| formula | space group | system | functional | remark | γ_surf [J m⁻²] |
|---|---|---|---|---|---|
| (11-20) wurtzite cadmium(II) telluride surface | P6_3mc | 4.7 Å thin film | PBE+D3(BJ) | doubtful: it includes the strain energy of another functional's geometry | 0.3 |
| (11-20) AlScP2 surface | P3m1 | 8.0 Å thin film | DFT-PBEsol | - | 0.8 |
| MgTa2O6 | P42/mnm | (001) surface, 18.4 Å film | SCAN | doubtful: it includes the strain energy of another functional's geometry | 2.3 |
| disilver carbonate (Ag2CO3) | P2_1/m | (001) surface plane, 9.8 Å thin film | DFT-PBE | doubtful: it includes the strain energy of another functional's geometry | 0.3 |